Simulation summary

1. Ca2V2O6F [#1]: PBE+U net magnetization 0.00 μB per atom